Computed values

r2SCAN+U+rVV10 gives monoclinic Tl$_2$Co$_3$F$_8$ (space group C2/m, monoclinic) a single-layer ionization energy (IE) of 5.57 eV, an electron affinity of an isolated layer of 1.62 eV, a M$_{tot}$ (monolayer) of 9 μB per formula unit, a monolayer thickness t (top to bottom atomic plane) of 5.16 Å, a layer strain upon isolation from the bulk of -0.8 % and an interlayer distance in the bulk crystal of 6.21 Å. r2SCAN+rVV10 gives monoclinic PtTiS$_4$ (space group C2/m, monoclinic) a single-layer ionization energy (IE) of 6.22 eV, an electron affinity of an isolated layer of 5.46 eV, a monolayer thickness t (top to bottom atomic plane) of 2.82 Å, an interlayer distance in the bulk crystal of 5.73 Å and a shortest interlayer contact of 3.50 Å. r2SCAN+rVV10 gives rhombohedral CaBi$_2$O$_4$ (space group R$\bar{3}$m, rhombohedral) a single-layer ionization energy (IE) of 4.77 eV, an electron affinity of an isolated layer of 1.44 eV, a monolayer thickness t (top to bottom atomic plane) of 5.93 Å, a layer strain upon isolation from the bulk of 0.0 %, an interlayer distance in the bulk crystal of 9.59 Å and a shortest interlayer contact of 3.76 Å. r2SCAN+rVV10 predicts that InTe (space group C2/m) has a single-layer ionization energy (IE) of 5.25 eV, an electron affinity of an isolated layer of 3.71 eV, a monolayer thickness t (top to bottom atomic plane) of 3.75 Å, an interlayer distance in the bulk crystal of 4.79 Å and a shortest interlayer contact of 3.62 Å. r2SCAN+U+rVV10 gives monoclinic SnVI$_4$ (space group C2/m, monoclinic) a single-layer ionization energy (IE) of 5.52 eV, an electron affinity of an isolated layer of 3.19 eV, a M$_{tot}$ (monolayer) of 3 μB per formula unit, a monolayer thickness t (top to bottom atomic plane) of 3.56 Å, an interlayer distance in the bulk crystal of 6.88 Å and a shortest interlayer contact of 4.08 Å. r2SCAN+rVV10 gives rhombohedral PtS$_2$ (platinum disulphide) (space group R$\bar{3}$m, rhombohedral) a single-layer ionization energy (IE) of 6.68 eV, an electron affinity of an isolated layer of 4.62 eV, a monolayer thickness t (top to bottom atomic plane) of 2.49 Å, a layer strain upon isolation from the bulk of -0.5 %, an interlayer distance in the bulk crystal of 5.33 Å and a shortest interlayer contact of 3.38 Å. r2SCAN+rVV10 predicts that monoclinic Pb$_2$Pt$_3$O$_8$ (space group C2/m, monoclinic) has a single-layer ionization energy (IE) of 4.70 eV, an electron affinity of an isolated layer of 2.78 eV, a monolayer thickness t (top to bottom atomic plane) of 4.38 Å, an interlayer distance in the bulk crystal of 5.63 Å and a shortest interlayer contact of 2.80 Å. r2SCAN+rVV10 gives SnTeS4 (space group P2/m) a single-layer ionization energy (IE) of 6.12 eV, an electron affinity of an isolated layer of 5.11 eV, a monolayer thickness t (top to bottom atomic plane) of 3.05 Å, an interlayer distance in the bulk crystal of 5.95 Å and a shortest interlayer contact of 3.61 Å.